Crystal	Space group	System	Method	Result
Mn5CoNi	R3m, No. 160	ε_biax = +1% in the (0001) plane	LDA	density of states within about 0.2 eV of the Fermi level 1.464 states/eV per atom
Li14Mn2O9	P-3	+1% biaxial strain in the (0001) plane	rigid-ion Morse (force field)	energy relative to the unstrained cell 0.867 meV/atom; mean in-plane stress, positive in tension 1.438 GPa